Simulation summary

Calculations on the (1 0 0) surface plane of beta-InGaO3 (6.4 Å film) with DFT (PBEsol) yield an ionisation energy of 6.81 eV.
With r²SCAN+D3(BJ), we obtain for a 2D sheet of Sb4SSe2Te3 (Cm) (3 layers) (remark: doubtful) an ionisation energy of 5.17 eV.
Calculations on the (1 0 0) surface plane of alpha-As2Te3 (C2/m) (13.9 Å film) with BLYP yield an ionisation energy of 4.42 eV.
With DFT (PBE), we obtain for the (1 0 0) surface plane of Ga4AlP5 (I-4) (17.4 Å film) an ionisation energy of 4.64 eV.
Calculations on a 2D sheet of BiSb3O2S4 with DFT (PBEsol) (remark: doubtful) yield an ionisation energy of 5.42 eV.
With DFT (PBEsol), we obtain for the (11-20) surface plane of GaAlN2 (P3m1) (6.3 Å film) an ionisation energy of 5.91 eV.
With DFT (PBE), we obtain for the (10-10) surface of wurtzite AlN (P63mc) (8.1 Å film) an ionisation energy of 5.63 eV. When AlN (P63mc) is measured, the ionisation energy is 9.5 eV (air-exposed epitaxial film, unchanged after sputter and anneal, synchrotron ARUPS).
With rev-vdW-DF2, we obtain for a 2D sheet of alpha-MoO3 (Pnma) (1 layer) an ionisation energy of 8.68 eV. Experiment gives MoO3 (Pnma) an ionisation energy of 9.5 eV.
Calculations on the (1 0 0) surface plane of tetragonal SrHfO3 (I4/mcm) (11.4 Å film) with DFT (PBEsol) yield an ionisation energy of 6.09 eV.
Calculations on the (0001) surface plane of 4H-Ge (P63/mmc) (6.7 Å film, hydrogen-capped) with DFT (PBEsol) yield an ionisation energy of 4.59 eV.
With DFT (PBE), we obtain for the (10-10) surface plane of 4H-SiC (5.4 Å film, hydrogen-capped) an ionisation energy of 5.12 eV.
Calculations on the (001) surface of rock-salt NaBr (Fm-3m) (11.8 Å film) with DFT (PBEsol) yield an ionisation energy of 6.39 eV.
With hybrid DFT (HSE06), we obtain for a 2D sheet of gray As (R-3m) (2 layers) an ionisation energy of 4.23 eV.
Calculations on a 2D sheet of Sc2Te3 (R-3m) (1 layer) with hybrid DFT (HSE06) yield an ionisation energy of 5.60 eV.
With DFT (PBE), we obtain for the (0 1 0) surface plane of RbAlO2 (Pna21) (11.9 Å film) an ionisation energy of 4.51 eV.
With PBEsol+D3(BJ), we obtain for a sheet of Sb4Se3S3 (P2/m) (2 layers) an ionisation energy of 5.40 eV.
With HSE06@PBE, we obtain for the (1 1 0) surface plane of rutile ZnF2 (P42/mnm) (10.0 Å film) an ionisation energy of 10.09 eV.
With DFT (r2SCAN), we obtain for a 2D sheet of InGa3Te2SeS (remark: doubtful) an ionisation energy of 5.56 eV.
Calculations on the (0 1 0) surface plane of Mg3ZnO4 (C2/m) (6.0 Å film) with DFT (PBE) yield an ionisation energy of 4.84 eV.
Calculations on the (0 1 0) surface plane of SnS (Pnma) (8.0 Å film) with DFT (PBEsol) yield an ionisation energy of 5.13 eV. In the lab, SnS (Pnma) shows an ionisation energy of 4.71 eV (single crystal, 300 K, XPS).
With DFT (LDA), we obtain for the (001) surface of alpha-cristobalite SiO2 (P43212) (5.3 Å film) an ionisation energy of 7.99 eV. In experiments on SiO2 (amorphous), the ionisation energy is 9.4 eV.
With HSEsol, we obtain for the (11-20) surface plane of Cd2HgSeTe2 (P3m1) (9.0 Å film) an ionisation energy of 5.81 eV.
Calculations on the (10-10) surface plane of Hg2SSe (P63mc) (11.3 Å film) with hybrid DFT (HSE06) yield an ionisation energy of 5.93 eV.
With r²SCAN+D4, we obtain for the (010) surface of Hg2Zn3S4Se (Imm2) (5.9 Å film) an ionisation energy of 5.52 eV.